Simulation summary

## H3PO4-mediated hydrolytic cleavage of the Si–Si bond of the silicon model cluster SiH2F-SiH3 in water, 3 further explicit waters, etchant at 1 mol/L, associative path
LC-ωPBE-D3(BJ)/SMD//B3LYP-D4 results
remark: this method missed its lab check; the vibrations don't confirm a saddle
Gibbs energy of the second transition state relative to the separated reactants (Si-Si breaks, 25 °C): 115.8 kJ/mol

## amorphous In-Ga-Zn oxide (In:Ga:Zn = 1:3:2), Zn atom (bonded to 4 O; 3.89 Å from the defect) at an O vacancy with one H 2.1 Å away (charge -1; as H on metal; the missing O was bonded to 1 In, 1 Ga and 1 Zn; the metals nearest to the vacant site are Zn at 1.5 Å, Ga at 1.6 Å, In at 2.4 Å, Ga at 3.1 Å and Zn at 3.3 Å)
r²SCAN results
remark: not checked against measurements; a learned potential made the glass; the structure isn't a minimum in HSE06; metals trap two of the electrons, and in HSE06 such forms are almost never as stable as charge +1; without the cell's charged background, about 0.2 eV higher per unit of positive charge; with the core hole its sign may differ
initial-state Zn 1s binding-energy shift (relative to its element's mean in the defect-free film): 0.14 eV
initial-state Zn 1s binding-energy shift (relative to the same atom without the defect): -0.09 eV